Simulation summary

V3Rh2Pt in P4/mmm, (110) surface, 7.6 Å film | GGA-PBEsol | electronic density of states near the Fermi level (within about 0.2 eV): 1.340 states/eV per atom
1T-palladium diselenide, (11-20) slab, 5.6 Å thick film | HISS | electronic density of states near the Fermi level (within about 0.2 eV): 0.256 states/eV per atom
Nb2WTiO8 in Cmmm, orthorhombic, (100) slab, 3.4 Å thick film | r²SCAN+D3(BJ)-ATM (remark: doubtful) | electronic density of states near the Fermi level (within about 0.2 eV): 0.506 states/eV per atom
Ni2AuCu in P4mm, tetragonal, (110) slab, 3.8 Å thick film | GGA-PBEsol | electronic density of states near the Fermi level (within about 0.2 eV): 1.333 states/eV per atom | spin polarization near E_F: -63.42 % | maximum local spin moment: 0.569 Bohr magnetons